formula & symmetry & system & functional & remark & result \\
\hline
Ti₃FeRh₂ & P4/mmm & (110) surface, film thickness 8.2 Å & HSE & doubtful: it includes the strain energy of another functional's geometry & surface energy γ 2.39 J/m² \\
ZrPdNiSn & F-43m & - & SevenNet-0 (machine-learned potential) & - & elastic constant C11 127.1 GPa; elastic constant C12 143.3 GPa; elastic constant C44 16.49 GPa \\
Hg3Zn2Se5 & Cm & neutral Zn vacancy (site 1 of 2), 30-atom cell & r²SCAN & - & mean outward relaxation of the nearest neighbours around the defect -0.108 Å; maximum host-atom displacement 0.244 Å \\
SrAgF₄ & I4/mcm & - & r²SCAN & - & E_f -2.77 eV/atom \\